Task: estimate the r²SCAN result for the (010) facet of orthorhombic ordered Cs0.75Na0.25Te [Immm] (12.9 Å thick).
Answer: ionization potential 3.2 eV

Task: estimate the r²SCAN result for monoclinic Ga5InMg6 [C2/m].
Answer: density of states within about 0.4 eV of the Fermi energy 0.316 states/eV per atom